CoGa2Al6 (P-62m) by r2SCAN meta-GGA -> energy of formation -0.1 eV per atom
In0.125Ga0.875As/Al0.1875Ga0.8125As0.1875P0.8125, strained to GaAs (001) by HSE06 + SOC -> electron barrier from the first layer into the second 0.226 eV, hole barrier from the first layer into the second 0.393 eV, theoretical first layer's gap 1.09 eV, theoretical second layer's gap 1.71 eV